r²SCAN predicts that tetragonal Ba2Mg3InGe4 (No. 115) has a resistivity times mean free path along worst axis of 334 ×10⁻¹⁶ Ω m². r²SCAN gives tetragonal La3Cu2In (No. 123) a resistivity times mean free path along worst axis of 17.1 ×10⁻¹⁶ Ω m² and a spin polarisation of current of -12 %. r²SCAN predicts that monoclinic YMg11Au (No. 12) has a resistivity times mean free path along worst axis of 21.0 ×10⁻¹⁶ Ω m². r²SCAN gives tetragonal LaRhAuSn2 (No. 129) a resistivity times mean free path along worst axis of 25.7 ×10⁻¹⁶ Ω m². r²SCAN gives orthorhombic CaAg2In3 (No. 71) a resistivity times mean free path along worst axis of 21.1 ×10⁻¹⁶ Ω m². r²SCAN predicts that Sc3ZrN4 (Cmmm) has a resistivity times mean free path along worst axis of 17.7 ×10⁻¹⁶ Ω m². r²SCAN predicts that tetragonal Sc2RuAuC (No. 123) has a resistivity times mean free path along worst axis of 17.6 ×10⁻¹⁶ Ω m². r²SCAN predicts that orthorhombic Ca2LaGa4 (No. 71) has a resistivity times mean free path along worst axis of 69.5 ×10⁻¹⁶ Ω m². r²SCAN gives tetragonal MnCoZn (No. 107) a resistivity times mean free path along worst axis of 13.9 ×10⁻¹⁶ Ω m² and a spin polarisation of current of 80 %. r²SCAN predicts that monoclinic La3Ni2Sn4 (No. 12) has a resistivity times mean free path along worst axis of 44.5 ×10⁻¹⁶ Ω m². r²SCAN gives tetragonal Y2HfInN (No. 123) a resistivity times mean free path along worst axis of 20.6 ×10⁻¹⁶ Ω m² and a spin polarisation of current of -13 %. r²SCAN gives orthorhombic Na3Sr(O2)4 (No. 69) a resistivity times mean free path along worst axis of 69.1 ×10⁻¹⁶ Ω m² and a spin polarisation of current of -100 %.